| Compound | Case | Theory | Remark | Result |
|---|---|---|---|---|
| m-hafnium oxide | Ti–Mg complex (Ti_Hf–Mg_Hf), charge -2, atom: O with 1 Ti at 1.80 Å, 1 Mg at 2.09 Å and 1 Hf at 2.14 Å, 1.8 Å from the defect | r2SCAN ΔSCF | such values missed their lab check | oxygen 1s core-electron binding energy minus its value at the same site in the defect-free lattice -0.51 eV; O 1s BE shift referenced to the mean over O sites in the pristine host -0.75 eV; O 1s initial-state CLS vs. the equivalent site in defect-free bulk -0.19 eV; final-state relaxation contribution to the O 1s BE shift from the perfect-lattice value at the same site -0.32 eV |
| monoclinic zirconia | Y–Mg complex (Y_Zr–Mg_Zr), charge -1, atom: O with 1 O at 1.49 Å, 1 Mg at 2.07 Å, 1 Zr at 2.23 Å and 1 Y at 2.86 Å, 2.1 Å from the defect | HSE06 ΔSCF on r2SCAN geometries | such values missed their lab check | oxygen 1s core-electron binding energy minus its value at the same site in the defect-free lattice 2.21 eV; O 1s BE shift referenced to the mean over O sites in the pristine host 1.96 eV |